First-principles data

Within HSE06+rVV10 on r2SCAN+rVV10 geometries, one Na atom on free-standing single-layer h-BN with a tetravacancy (one N and its three neighbours) where O replaces each of the 6 rim atoms (adsorption configuration, supercell of 68 atoms excluding the adatom) is found to have an ε_HOMO relative to E_vac on the atom's side of -1.91 eV and an E_LUMO − E_vac (atom side) of -1.61 eV.

isolated Co atom on a suspended pristine 1T-HfS₂ monolayer (adsorption configuration, supercell of 48 atoms excluding the adatom) was studied in r2SCAN+rVV10, where its ε_HOMO relative to E_vac on the atom's side equals -5.51 eV and its E_LUMO − E_vac (atom side) equals -4.92 eV.

free-standing monolayer 1H-MoS₂ with three empty S columns encircling one ring and one adsorbed In atom (adsorption configuration, supercell of 75 atoms excluding the adatom) was studied in r2SCAN+rVV10, where its ε_HOMO relative to E_vac on the atom's side equals -5.59 eV and its E_LUMO − E_vac (atom side) equals -5.23 eV.

Within HSE06+rVV10 on r2SCAN+rVV10 geometries, one Ti atom on free-standing monolayer 1H-WS2 with one W vacancy (where it lands, in a periodic sheet of 80 atoms) (remark: the spin state depends on the k-mesh) is found to have an ε_HOMO relative to E_vac on the atom's side of -6.07 eV and an E_LUMO − E_vac (atom side) of -5.54 eV.

Within r2SCAN+rVV10, individual Li atom on a free-standing 1H-WSe₂ monolayer in which O occupies one Se site of the upper Se plane (adatom arriving from the upper side, at its relaxed position, 81-atom periodic layer) (remark: the spin state depends on the k-mesh) is found to have an ε_HOMO relative to E_vac on the atom's side of -3.50 eV and an E_LUMO − E_vac (atom side) of -3.41 eV.

one Sn atom on free-standing pristine monolayer 1T-PtS2 (where it lands, in a periodic sheet of 48 atoms) was studied in HSE06+rVV10 on r2SCAN+rVV10 geometries (remark: the spin state depends on the k-mesh), where its ε_HOMO relative to E_vac on the atom's side equals -5.09 eV and its E_LUMO − E_vac (atom side) equals -4.24 eV.

Within HSE06+rVV10 on r2SCAN+rVV10 geometries, free-standing monolayer 1H-WS2 with a vacancy of one W and all its six S neighbours (74-atom supercell of the sheet) is found to have a HOMO level (vacuum level = 0) of -5.90 eV and a LUMO energy relative to the vacuum level of -5.00 eV.

Within r2SCAN+rVV10, an Rh adatom on monolayer 1H-MoS₂ (free-standing, one S vacancy in the upper face) under 2% biaxial tension (adatom arriving from the upper side, at its relaxed position, 80-atom periodic layer) is found to have an ε_HOMO relative to E_vac on the atom's side of -5.77 eV and an E_LUMO − E_vac (atom side) of -5.25 eV.